[r2SCAN+rVV10] α-quartz SiO2(0001) with 9.7 geminal silanols per nm², etch step (*O)2SiF(OH) + HF(g) + H2O(g) → (*O)2SiF2 + H2O(g) + H2O(g) (HF replacing OH, with H2O as the proton's relay), 1.44 nm² cell: zero-point energy term ΔZPE in the reaction barrier from the adsorbed state = -0.03 eV, ZPE correction to the transition-state energy relative to the separated reactants = 0.16 eV, zero-point contribution to the pre-reaction co-adsorption energy of the two molecules = 0.19 eV, zero-point vibrational energy (ZPVE) correction to the reaction energy, with reactants and products at infinite separation = 0.00 eV
[r2SCAN+rVV10] a-HfO2 surface at a coverage of 6.7 OH/nm², band of the Hf-O stretch of OH bonded to Hf (mixed with the bend of OH bonded to Hf; 2 modes per cell) at the reacting site before the step O-H* + MoO2Cl2 → O-MoO2Cl* + HCl, A_cell = 1.2 nm² (remark: not checked against measurements; one small patch, and a learned potential made the glass): infrared intensity per cell for polarization perpendicular to the surface = 66 km/mol